Simulation summary

OH adsorbed on the W (110) facet was studied in rev-vdW-DF2, where its minimum adsorbate–surface O–W distance equals 2.13 Å and its intra-adsorbate O–H bond length equals 0.97 Å.